Relaxed structures from a DFT study of gaseous InMe2(iPr-amd); name: (N,N'-diisopropylacetamidinato)dimethylindium

They can include metastable forms and fragments. An ion may have rearranged or come apart. Learned potentials proposed many of the starting structures.

The neutral form of InMe2(iPr-amd) (10 C, 23 H, 1 In and 2 N atoms, singlet), relaxed in ωB97X-D3(BJ):
36
pbc="F F F"
In 0.685 1.205 -0.899
C 2.665 0.824 -1.629
H 3.008 -0.157 -1.268
H 3.376 1.59 -1.282
H 2.692 0.817 -2.73
C -0.592 2.911 -1.143
H -0.143 3.814 -0.7
H -1.556 2.723 -0.646
H -0.785 3.122 -2.207
C -0.694 1.172 3.097
C 0.54 0.504 2.482
C 1.779 1.385 2.633
N 0.349 0.242 1.069
C -0.364 -0.749 0.552
C -0.983 -1.862 1.361
N -0.494 -0.665 -0.766
C -1.112 -1.673 -1.606
C -1.746 -0.974 -2.808
C -0.084 -2.719 -2.053
H -0.54 1.395 4.166
H -0.909 2.117 2.571
H -1.582 0.527 3.005
H 0.735 -0.442 3.022
H 1.991 1.603 3.692
H 2.66 0.895 2.191
H 1.625 2.346 2.112
H -0.706 -2.841 0.946
H -0.671 -1.827 2.412
H -2.081 -1.785 1.323
H -1.918 -2.188 -1.05
H -0.972 -0.443 -3.388
H -2.491 -0.234 -2.479
H -2.238 -1.696 -3.48
H 0.367 -3.229 -1.187
H -0.542 -3.482 -2.704
H 0.73 -2.228 -2.611

The cation of InMe2(iPr-amd) (10 C, 23 H, 1 In and 2 N atoms, charge +1, doublet), relaxed in ωB97X-D3(BJ):
36
pbc="F F F"
In 1.018 1.116 -1.044
C 2.868 0.146 -1.353
H 2.896 -0.793 -0.782
H 3.703 0.784 -1.028
H 3.012 -0.083 -2.419
C -0.222 2.791 -1.389
H 0.235 3.705 -0.982
H -1.198 2.639 -0.908
H -0.379 2.943 -2.467
C -0.659 1.591 2.867
C 0.484 0.657 2.439
C 1.854 1.314 2.578
N 0.286 0.312 1.041
C -0.522 -0.647 0.596
C -1.356 -1.571 1.435
N -0.499 -0.657 -0.74
C -1.24 -1.597 -1.562
C -1.696 -0.87 -2.826
C -0.305 -2.775 -1.877
H -0.509 1.895 3.913
H -0.67 2.496 2.241
H -1.639 1.097 2.788
H 0.449 -0.26 3.051
H 2.052 1.565 3.63
H 2.654 0.643 2.23
H 1.896 2.249 1.995
H -1.209 -2.615 1.123
H -1.111 -1.487 2.5
H -2.422 -1.329 1.308
H -2.118 -1.97 -1.01
H -0.826 -0.514 -3.403
H -2.333 -0.007 -2.583
H -2.271 -1.552 -3.468
H 0.014 -3.299 -0.964
H -0.83 -3.494 -2.523
H 0.593 -2.423 -2.408

The anion of InMe2(iPr-amd) (10 C, 23 H, 1 In and 2 N atoms, charge -1, doublet), relaxed in ωB97X-D3(BJ):
36
pbc="F F F"
In 0.16 1.972 -1.983
C 2.311 2.233 -2.449
H 2.724 1.289 -2.841
H 2.883 2.508 -1.543
H 2.469 3.021 -3.204
C -0.618 3.417 -0.492
H 0.205 3.842 0.111
H -1.323 2.909 0.189
H -1.152 4.248 -0.981
C 1.073 -2.15 2.761
C -0.077 -1.165 2.508
C -1.354 -1.645 3.206
N -0.345 -1.046 1.089
C 0.221 -0.103 0.387
C 1.125 0.954 1.01
N 0.073 -0.003 -0.953
C -0.697 -1.068 -1.589
C -2.205 -0.797 -1.519
C -0.228 -1.262 -3.032
H 1.267 -2.289 3.84
H 0.822 -3.129 2.319
H 2.002 -1.799 2.283
H 0.199 -0.197 2.976
H -1.204 -1.767 4.294
H -2.171 -0.925 3.041
H -1.67 -2.612 2.781
H 1.637 1.539 0.238
H 0.549 1.648 1.642
H 1.895 0.484 1.641
H -0.505 -1.999 -1.029
H -2.452 0.128 -2.068
H -2.508 -0.68 -0.468
H -2.784 -1.628 -1.961
H 0.854 -1.47 -3.06
H -0.762 -2.102 -3.51
H -0.412 -0.354 -3.633

The neutral form of InMe(iPr-amd) (9 C, 20 H, 1 In and 2 N atoms, doublet), relaxed in ωB97X-D3(BJ):
32
pbc="F F F"
In 0.878 1.606 0.877
C 0.476 3.289 -0.449
H -0.121 4.056 0.067
H 1.415 3.747 -0.795
H -0.087 2.91 -1.317
C 2.739 -2.09 -0.166
C 2.075 -1.025 -1.044
C 3.104 -0.036 -1.59
N 1.078 -0.273 -0.305
C -0.147 -0.686 -0.012
C -0.749 -1.976 -0.515
N -0.806 0.145 0.785
C -2.204 0.011 1.148
C -2.405 0.606 2.541
C -3.106 0.7 0.118
H 1.998 -2.812 0.213
H 3.508 -2.648 -0.725
H 3.218 -1.613 0.705
H 1.604 -1.528 -1.91
H 2.616 0.717 -2.229
H 3.6 0.491 -0.758
H 3.879 -0.549 -2.18
H -0.902 -2.667 0.328
H -1.73 -1.791 -0.975
H -0.105 -2.468 -1.253
H -2.481 -1.059 1.196
H -2.131 1.675 2.539
H -3.455 0.524 2.864
H -1.768 0.095 3.279
H -4.17 0.609 0.39
H -2.853 1.771 0.057
H -2.968 0.268 -0.885

The cation of InMe(iPr-amd) (9 C, 20 H, 1 In and 2 N atoms, charge +1, singlet), relaxed in ωB97X-D3(BJ):
32
pbc="F F F"
In 0.475 1.604 0.114
C 1.064 3.6 0.287
H 0.74 3.994 1.26
H 2.156 3.673 0.196
H 0.589 4.18 -0.517
C 2.817 -1.843 -0.14
C 1.998 -1.093 -1.19
C 2.849 -0.105 -1.982
N 0.905 -0.343 -0.569
C -0.25 -0.823 -0.106
C -0.686 -2.251 -0.211
N -0.978 0.125 0.487
C -2.328 -0.019 1.031
C -2.478 0.953 2.198
C -3.381 0.222 -0.052
H 2.196 -2.554 0.426
H 3.633 -2.409 -0.615
H 3.265 -1.135 0.576
H 1.562 -1.817 -1.9
H 2.248 0.414 -2.745
H 3.294 0.647 -1.307
H 3.676 -0.619 -2.491
H -0.657 -2.711 0.789
H -1.721 -2.309 -0.575
H -0.036 -2.827 -0.88
H -2.435 -1.046 1.42
H -2.355 1.994 1.849
H -3.477 0.875 2.65
H -1.73 0.752 2.981
H -4.395 0.096 0.355
H -3.298 1.249 -0.445
H -3.263 -0.475 -0.895

The anion of InMe(iPr-amd) (9 C, 20 H, 1 In and 2 N atoms, charge -1, singlet), relaxed in ωB97X-D3(BJ):
32
pbc="F F F"
In 0.77 -1.936 -1.105
C -1.327 -1.853 -1.997
H -1.852 -0.942 -1.655
H -1.925 -2.736 -1.696
H -1.293 -1.844 -3.104
C 2.609 2.036 -0.959
C 1.208 1.654 -1.462
C 1.225 1.4 -2.972
N 0.718 0.462 -0.818
C 0.189 0.419 0.391
C -0.119 1.665 1.214
N -0.053 -0.794 0.857
C -0.803 -1.048 2.062
C -0.309 -2.36 2.677
C -2.309 -1.129 1.764
H 3.009 2.92 -1.487
H 2.591 2.257 0.121
H 3.295 1.187 -1.114
H 0.535 2.522 -1.285
H 0.216 1.135 -3.322
H 1.583 2.282 -3.531
H 1.888 0.547 -3.196
H -1.176 1.679 1.521
H 0.491 1.674 2.132
H 0.088 2.589 0.658
H -0.648 -0.25 2.82
H -0.437 -3.181 1.952
H -0.862 -2.613 3.599
H 0.765 -2.293 2.91
H -2.49 -1.907 1.006
H -2.679 -0.178 1.348
H -2.896 -1.365 2.671
